DFT results

Formula  Symmetry  System  Functional  Remark  Result
4H-silicon carbide  -  O–Al defect pair (O_C–Al_Si), 4H polytype, charge 0, spin 1/2, on the hexagonal site of C and the quasi-cubic site of Si, about C1 symmetry, nucleus: Si with 4 C at 1.87 to 1.89 Å, 2.9 Å from the atom with the most spin, the highest in isotropic coupling's size of 3 such  HSE06  -  Voronoi spin population of the atom 0.029 electrons; l = 0 projected spin population in the atom's PAW sphere 0.004 electrons; PAW-sphere p spin population of the atom 0.004 electrons; atomic d spin population ρd (PAW sphere) 0.007 electrons
2H-aluminum nitride  -  Mn-for-Al substitution (Mn_Al), charge -1, spin 5/2, about C3v symmetry, nucleus: Al with 4 N at 1.84 to 1.91 Å, 3.12 Å from the atom with the most spin, mean of 6 alike  r2SCAN on HSE06 geometries  the isotropic part lacks core polarization  isotropic hyperfine parameter a for ²⁷Al 3.15 MHz; axial part b of the aluminum-27 hyperfine interaction (A∥ = A_iso + 2b) 0.58 MHz
bare hexagonal La2O3(0001)  -  ordered monolayer of the amine C12H27N (R-NH2 → RNH2*, R = dodecyl)  optB88-vdW on rev-vdW-DF2 geometries  not checked against measurements; a small difference, which magnifies errors  incremental reaction energy per added molecule (2.99 → 3.74 nm⁻², negative if exothermic) -2.3 eV; incremental reaction energy per added molecule (3.74 → 4.99 nm⁻², negative if exothermic) -0.6 eV
bare wurtzite ZnO(10-10)  -  ordered monolayer of the carboxylic acid C12H24O3 (R-COOH → RCOO* + H*, R = 11-hydroxyundecyl, H* on a surface anion), 4.47 molecules per nm², 3 per cell  r2SCAN+rVV10 on rev-vdW-DF2 geometries  this kind of calculation missed its lab check; such changes were mostly too negative  Φ_coated − Φ_uncoated (step in E_vac at zero band bending) -0.83 eV
SiO₂(101) (α-cristobalite, 4.9 single silanols/nm²)  -  band of the O-H stretch of OH bonded to Ge (one mode per cell) at the reacting site before the step Ge-O-H* + Hf(NMe2)4 → Ge-O-Hf(NMe2)3* + HNMe2 (earlier: GeCl4 binds at O-H and loses Cl as HCl, then H2O replaces the grafted group's Cl with OH, releasing HCl (three times)), 1.6 nm² supercell  r2SCAN+rVV10  -  ⟨d⟩ of the stretching bonds 0.963 angstrom; longitudinal Cartesian force constant between the bonded atoms 49.7 eV/Å²
Zn at the Σ7 (321)[-111] symmetric tilt grain boundary in fcc Ir  -  substituting for Ir, 3.62 solute atoms per nm²  PBEsol + Landauer transport  the same calculation in r2SCAN missed its lab check on pure metals' clean boundaries; may not be converged  ΔγGB (specific resistance change from the clean GB) 0.045 fΩ m²; specific resistance (resistance × area) 0.768 fΩ m²; R̄ 60.8 %; area-normalised Landauer conductance, G/A 0.7908 ×10¹⁵ S/m²
zinc-blende GaAs  F-43m  B on Ga's site next to Te on As's site, charge +1, C3v symmetry, atom: the defect's B, with 3 As and 1 Te as neighbours  r2SCAN  -  largest eigenvalue of the on-site force-constant matrix (all other atoms held fixed) 10.3 eV/Å²; middle eigenvalue of the on-site force-constant matrix with all other atoms held fixed 10.3 eV/Å²; on-site IFC (softest axis, other atoms fixed) 6.87 eV/Å²
Ge(111), with one H on each top Ge atom  -  etch step (*Ge)GeCl3 + Cl(g) → *Ge• + GeCl4(g) (Cl• breaking the last Ge-Ge back bond), 1.25 nm² cell  r2SCAN+rVV10  this method missed its lab check on barriers; a barrierless path may exist; any barrier to the etchant's arrival is left out; its electronic state is in doubt; semilocal DFT tends to lower or remove radicals' barriers; the saddle covers only a later part of the step; without the halogen atom's spin-orbit coupling  transition state energy with respect to the separated reactants -1.16 eV
aqueous-phase [Au(C₂HO₄)(H₂O)₃]2+  -  square planar, singlet, ligand bound by 1 carboxyl O, protonated at carboxyl O; ligand, in any protonation state: oxalate  ωB97M-V/SMD//B3LYP-D4 with no outer waters  -  Au–ligand Wiberg bond order (carboxyl O donor) 0.49; smallest Au–O(water) Wiberg bond index (WBI) 0.35; highest Wiberg bond index (WBI) between Au and a coordinated water molecule 0.43
the transition state in the aqueous cleavage of the Si-N bond of Si(OH)3-NHSiH3 (a cluster model of silicon nitride) by water  -  no further explicit waters, etchant at 1 mol/L, direct path with no adduct; at this point: Si-O forms and Si-N breaks  B3LYP-D4/C-PCM  -  Si–N(leaving group) distance 2.576 angstrom; magnitude of the imaginary frequency ν‡ 80 cm-1; forming Si–O bond distance 1.910 angstrom; angle θ between the incipient bond and the bond to the leaving group (LG) 171 degrees
diffusion of the substitutional S–Rh-vacancy pair along the Σ3 (112)[11̄0] STGB of CsCl-type RhAl  -  -  r2SCAN  not checked against measurements; a path might leave an antisite behind  ΔEm ([111̄]) 4.13 eV; excess migration barrier over bulk for the easiest direction 0.28 eV; migration barrier in the easiest direction minus the bulk's, plus the segregation energy -1.61 eV
amorphous In-Ga-Zn-O (In:Ga:Zn = 2:3:1)  -  Ga atom (bonded to 4 O; 3.46 Å from the defect) at interstitial H (charge -1; as a hydroxyl; nearest metals In at 2.3 Å, Ga at 2.5 Å, Ga at 2.6 Å, Ga at 2.7 Å and Zn at 3.0 Å)  r2SCAN  not checked against measurements; a learned potential made the glass; metals trap two of the electrons, and in HSE06 such forms are almost never as stable as charge +1; includes a lasting rearrangement of the glass; without the cell's charged background, about 0.2 eV higher per unit of positive charge; with the core hole its sign may differ  Ga 1s XPS binding energy shift (initial-state approximation) referenced to the mean of all Ga sites in the defect-free film -0.07 eV; Ga 1s binding energy shift without final-state effects, relative to the same atom in the absence of the defect -0.15 eV
N on O's site near the interface of amorphous HfO2 on amorphous InGa3Zn2O8  -  2.3 Å into the amorphous InGa3Zn2O8 from interface 1  HSE06  one site in one model; a metastable level; the glass itself may hold the carrier; includes a wider rearrangement of the stack; this method missed its lab check  Fermi level above the amorphous InGa₃Zn₂O₈ VBM at which charge states +3 and +2 have equal formation energy 2.48 eV; Fermi level above the amorphous InGa₃Zn₂O₈ VBM at which charge states +2 and +1 have equal formation energy 2.07 eV
HfO2/SiO2 on Si0.75Ge0.25(001) strained to Si  -  Si atom (bonded to 1 H at 1.50 Å, 2 Si at 2.34 to 2.35 Å and 1 Ge at 2.40 Å; bonded to the added H; 1.5 Å into the Si0.75Ge0.25 from the Si0.75Ge0.25/SiO2 interface at the channel's upper face) at a Si vacancy with added 3 H (charge -1; 3.2 Å into the Si0.75Ge0.25 from the Si0.75Ge0.25/SiO2 interface at the channel's upper face) in a stack  HSE06 ΔSCF  atoms' shifts narrowly missed their lab check; one small model of the interface; the alloy is an ordered stand-in; the frozen core made Si's shifts 12% too large in test molecules  Si 2p XPS peak shift towards higher binding energy from the mean peak position inside defect-free Si₀.₇₅Ge₀.₂₅ -0.57 eV
(111)-oriented Si slab with one Si-H bond per top atom, to which 2.6 HF per nm² is then added  -  recoil ejection of Si2HF3 from the surface, single 15.97 eV recoil event, entire Si₂HF₃ fragment knocked perpendicularly away from the surface, initially held by 2 Si–Si bonds with its Si atom 2.96 Å lower than the highest atom, lateral cell area 1.15 nm², 0 K  r2SCAN molecular dynamics  -  rise in potential energy 10.3 fs into the simulation 0.67 eV; rise in potential energy 20.8 fs into the simulation 1.87 eV; rise in potential energy 31.3 fs into the simulation 3.07 eV; rise in potential energy 41.8 fs into the simulation 4.27 eV; rise in potential energy 55.3 fs into the simulation 5.72 eV; rise in potential energy 67.3 fs into the simulation 6.61 eV
amorphous In-Ga-Zn-O (In:Ga:Zn = 5:1:6)  -  In atom (bonded to 5 O; to 4 O without the defect; 2.82 Å from the defect) at interstitial H (charge -1; as a hydroxyl; nearest metals Zn at 2.5 Å, Zn at 2.6 Å, Ga at 2.7 Å, In at 2.7 Å and In at 2.8 Å)  r2SCAN  such values missed their lab check, which had only other elements; a learned potential made the glass; it may ionize in a larger cell; metals trap two of the electrons, and in HSE06 such forms are almost never as stable as charge +1; includes a lasting rearrangement of the glass  C_Q (e²qQ/h) of ¹¹⁵In 136 MHz; EFG asymmetry parameter η 0.40
zinc-blende SiGe  -  interstitial Mn atom (Mnᵢ), an ordered alloy, charge +1, spin 2, about C3v symmetry, nucleus: Mn with 4 Si at 2.40 to 2.52 Å and 6 Ge at 2.81 to 2.83 Å, part of the defect and with the most spin  HSE06  transition-metal guests' couplings missed their lab check; the orbital term is left out, and may be large  ⁵⁵Mn principal hyperfine coupling constant of smallest magnitude -89.6 MHz; intermediate-magnitude principal value of the ⁵⁵Mn hyperfine tensor -89.6 MHz; ⁵⁵Mn principal hyperfine coupling constant (largest in magnitude) -140 MHz; core-polarisation part of the ⁵⁵Mn Fermi contact term -229 MHz
the gas-phase addition Mo((CH3)3CN)2Cl2 + SiH4 → Mo((CH3)3CNH)((CH3)3CN)(SiH3)Cl2  -  -  ωB97M-V//ωB97X-D3(BJ)  -  Eckart κ(T) for the highest transition state at T = 100 °C 3.1; Eckart κ(T) for the highest transition state at T = 200 °C 1.9; Eckart κ(T) for the highest transition state at T = 300 °C 1.5; Eckart κ(T) for the highest transition state at T = 400 °C 1.4
Si_i point defect near the SiO₂-on-Si₃N₄ interface  -  2.4 Å into the amorphous Si3N4 from interface 1, bonded to 2 N + 1 O + 1 Si at charge +2, bonded to 2 N + 1 Si at charge -2, Fermi level at the VBM of amorphous Si3N4, against Si  HISS  one site in one model; the defect moves or rebonds away from this site; not checked against measurements  E^f (q = 0) 1.77 eV
reaction Ti(N(CH3)2)2Cl2* → Ti(CH3NCH2)(N(CH3)2)Cl2* + H* on Al-terminated γ-TiAl(110) precovered with 3.7 CH3CH(CH2)CH3 per nm²  -  1.37 nm² surface supercell  r2SCAN+rVV10//rev-vdW-DF2  the same calculation in rev-vdW-DF2 missed its lab check on clean surfaces' barriers; the surface itself rearranges; the barrier may be too high, as the path starts above the reactants' lowest state; the energy of spin polarization is rev-vdW-DF2's; the layer rearranges into a higher form than its reference, and a lower one may exist; may include a further rebuilding of the surface; the slab's lower magnetic state isn't used  Ea from the adsorbed reactant 2.14 eV
amorphous In-Ga oxide (In:Ga = 2:1)  -  In atom (bonded to 5 O and 1 H; to 5 O without the defect; 1.98 Å from the defect) at interstitial H (charge -1; as H on metal; nearest metals In at 1.8 Å, In at 2.0 Å, Ga at 2.7 Å, In at 3.5 Å and In at 3.6 Å)  LAK on r2SCAN geometries  such values missed their lab check, which had only other elements; a learned potential made the glass; usually not the lowest form at this charge; includes a lasting rearrangement of the glass  C_Q (e²qQ/h) of ¹¹⁵In -220 MHz
W-doped rutile GeO₂ (P42/mnm) with 6.25% of the Ge sites substituted (2.2×10²¹ cm⁻³)  -  neutral dopants repeated periodically, r2SCAN lattice constants of the undoped host, site symmetry mmm (D2h), SOC neglected  LAK on r2SCAN geometries  not checked against measurements; another form is close in energy, and other methods may prefer it  average energy of the spin-minority W d-derived level within the conduction band, referenced to the valence-band maximum 4.94 eV; minimum energy of the minority-spin W d band within the conduction band, measured from the valence-band edge 4.45 eV; upper edge of the minority-spin W d resonance in the conduction band relative to the VBM 5.61 eV; filling of the minority-spin CB level with W d character 0.0 %; W weight of the minority-spin W d level in the CB 64 %
bare Co(0001)  -  C atom (bonded to 2 H, C and S) of intact adsorbed BuSH, coverage 1.19 per nm²  r2SCAN on r2SCAN+rVV10 geometries  at best metastable, as a reacted form is lower  ground-state partial charge on C from Bader analysis -0.11 e; atoms-in-molecules (AIM) charge on C with the core vacancy present and its charge counted -1.08 e; core-hole-induced increase in the adsorbate's Bader electron count (overestimates CT) 0.69
gaseous SbCl3(NMe3)  -  name: trichloro(trimethylamine)antimony  ωB97X-D3(BJ)  -  center-to-ligand d_min(Sb–Cl) 2.339 angstrom; largest Sb–Cl separation between centre and ligand 2.378 angstrom; distance between Sb and N 2.599 angstrom; minimum bond angle θ(Cl–Sb–Cl) 92 degrees; largest Cl–Sb–Cl bond angle 99 degrees; narrowest Cl–Sb–N angle 82 degrees